Within HSEsol, a neutral tin vacancy (site 3 of 5) in ScZr4Ni5Sn5 (R3m) (45-atom cell) (remark: doubtful: the average over energy may be far from the value at the Fermi level itself, and can even change the other way) is found to have an average DOS within approximately ±0.4 eV of the Fermi level of 0.260 states/eV per atom.

Within PBEsol+D3(BJ), substitutional magnesium on the palladium site in FeSi-type PdAl (25% Mg) is found to have an average DOS within approximately ±0.4 eV of the Fermi level of 0.253 states/eV per atom.

Substitutional aluminum on the tantalum site (site 1 of 2) in 4Hb-tantalum disulphide (P6_3/mmc) (1 in 12) was studied in r²SCAN+D3(BJ), where its average DOS within approximately ±0.4 eV of the Fermi level equals 0.474 states/eV per atom.

hexagonal Laves phase MgIr2 was studied in r²SCAN+SOC, where its average DOS within approximately ±0.4 eV of the Fermi level equals 0.674 states/eV per atom.

Within GGA-PBEsol, Ta2VMo3 (R-3m) is found to have an average DOS within approximately ±0.4 eV of the Fermi level of 0.820 states/eV per atom, a Hill shear modulus of 76.41 GPa, an E_Hill of 207.5 GPa, a highest zone-center phonon frequency of the computed cell of 400.4 cm-1, a mixing energy relative to TaV2 and TaMo2 in the Fd-3m structure of -59.84 meV per atom and a Hill-averaged Poisson ratio of 0.358.

Within WC, Ti2PtAl3 (P6_3/mmc) is found to have an average DOS within approximately ±0.4 eV of the Fermi level of 0.916 states/eV per atom, a spin polarization P close to the Fermi level of -6.44 % and a maximum site-projected spin moment of 0.364 Bohr magnetons.

Within WC, A15 Nb3Ge (Pm-3n) is found to have an average DOS within approximately ±0.4 eV of the Fermi level of 1.130 states/eV per atom.

Ag2Nb3Se6Te (Amm2) was studied in optB88-vdW, where its average DOS within approximately ±0.4 eV of the Fermi level equals 0.422 states/eV per atom.